[DFT (r2SCAN)] orthorhombic ZrPdAs [Pmmn, No. 59]: interband ε2 (3 eV) = 16, interband ε2 (5 eV) = 9.6
[DFT (r2SCAN)] tetragonal Ti2NbAu [P4/mmm, No. 123]: interband ε2 (0.5 eV) = 70, interband ε2 (0.75 eV) = 56, interband ε2 (1 eV) = 42, interband ε2 (1.25 eV) = 25, interband ε2 (1.5 eV) = 29, interband ε2 (2 eV) = 21
[DFT (r2SCAN)] orthorhombic Mg3RhBi [Pmma, No. 51]: interband ε2 (3 eV) = 15, interband ε2 (5 eV) = 5.8
[DFT (r2SCAN)] Hf2ZrPdCu2Al3 [Amm2]: interband ε2 (0.5 eV) = 38, interband ε2 (0.75 eV) = 40, interband ε2 (1 eV) = 34, interband ε2 (1.25 eV) = 35, interband ε2 (1.5 eV) = 26, interband ε2 (2 eV) = 20
[DFT (r2SCAN)] tetragonal Y5Zn4Ga [P4/mmm, No. 123]: interband ε2 (3 eV) = 14, interband ε2 (5 eV) = 5.0
[DFT (r2SCAN)] hexagonal Co2Al5 [P63/mmc, No. 194]: interband ε2 (0.5 eV) = 30, interband ε2 (0.75 eV) = 50, interband ε2 (1 eV) = 42, interband ε2 (1.25 eV) = 23, interband ε2 (1.5 eV) = 23, interband ε2 (2 eV) = 24
[DFT (r2SCAN)] tetragonal LaMnNiP2 [I-4m2, No. 119]: interband ε2 (3 eV) = 8.9, interband ε2 (5 eV) = 8.2
[DFT (r2SCAN)] Ba2Rh3IrGe4 [P-4m2]: interband ε2 (0.5 eV) = 25, interband ε2 (0.75 eV) = 22, interband ε2 (1 eV) = 19, interband ε2 (1.25 eV) = 19, interband ε2 (1.5 eV) = 22, interband ε2 (2 eV) = 13
[DFT (r2SCAN)] hexagonal YV6Sn4Ge2 [P6/mmm, No. 191]: interband ε2 (3 eV) = 16, interband ε2 (5 eV) = 14
[r²SCAN+U+rVV10] TlCrBr2F [P4/mmm]: interband ε2 (3 eV) = 0.48, interband ε2 (5 eV) = 5.6
[DFT (r2SCAN)] rhombohedral SrPd2Sb [R-3m, No. 166]: interband ε2 (0.5 eV) = 2.3, interband ε2 (0.75 eV) = 8.9, interband ε2 (1 eV) = 15, interband ε2 (1.25 eV) = 17, interband ε2 (1.5 eV) = 11, interband ε2 (2 eV) = 11
[DFT (r2SCAN)] orthorhombic TiPt4In [Cmcm, No. 63]: interband ε2 (3 eV) = 22, interband ε2 (5 eV) = 6.7
[DFT (r2SCAN)] rhombohedral La2CuZn16 [R3m, No. 160]: interband ε2 (0.5 eV) = 108, interband ε2 (0.75 eV) = 58, interband ε2 (1 eV) = 42, interband ε2 (1.25 eV) = 38, interband ε2 (1.5 eV) = 33, interband ε2 (2 eV) = 31
[DFT (r2SCAN)] LaYMgAg [F-43m]: interband ε2 (0.5 eV) = 72, interband ε2 (0.75 eV) = 37, interband ε2 (1 eV) = 26, interband ε2 (1.25 eV) = 23, interband ε2 (1.5 eV) = 18, interband ε2 (2 eV) = 9.7
[DFT (r2SCAN)] Hf2Ga3Al3 [Pmmm]: interband ε2 (3 eV) = 19, interband ε2 (5 eV) = 13
[DFT (r2SCAN)] cubic MgCoRhAl [F-43m, No. 216]: interband ε2 (3 eV) = 8.5, interband ε2 (5 eV) = 7.5
[DFT (r2SCAN)] monoclinic Ca4Pd2Ga3 [C2/m, No. 12]: interband ε2 (0.5 eV) = 74, interband ε2 (0.75 eV) = 48, interband ε2 (1 eV) = 38, interband ε2 (1.25 eV) = 27, interband ε2 (1.5 eV) = 18, interband ε2 (2 eV) = 13
[DFT (r2SCAN)] orthorhombic La2RhSn4 [Amm2, No. 38]: interband ε2 (0.5 eV) = 41, interband ε2 (0.75 eV) = 36, interband ε2 (1 eV) = 20, interband ε2 (1.25 eV) = 17, interband ε2 (1.5 eV) = 20, interband ε2 (2 eV) = 18
[DFT (r2SCAN)] hexagonal Ni3Pd3Ge2Si [P-62m, No. 189]: interband ε2 (3 eV) = 14, interband ε2 (5 eV) = 7.9
[DFT (r2SCAN)] hexagonal Cr4SnGeN2 [P-6m2, No. 187]: interband ε2 (0.5 eV) = 27, interband ε2 (0.75 eV) = 31, interband ε2 (1 eV) = 36, interband ε2 (1.25 eV) = 31, interband ε2 (1.5 eV) = 28, interband ε2 (2 eV) = 25
[DFT (r2SCAN)] orthorhombic Zr2NiRh5 [Pbam, No. 55]: interband ε2 (3 eV) = 24, interband ε2 (5 eV) = 10
[DFT (r2SCAN)] cubic NbMnRuGe [F-43m, No. 216]: interband ε2 (3 eV) = 35, interband ε2 (5 eV) = 15
[DFT (r2SCAN)] tetragonal Y2IrSn [P4/mmm, No. 123]: interband ε2 (0.5 eV) = 21, interband ε2 (0.75 eV) = 22, interband ε2 (1 eV) = 28, interband ε2 (1.25 eV) = 32, interband ε2 (1.5 eV) = 30, interband ε2 (2 eV) = 17
[DFT (r2SCAN)] cubic Laves phase TiBe2: interband ε2 (3 eV) = 14, interband ε2 (5 eV) = 6.5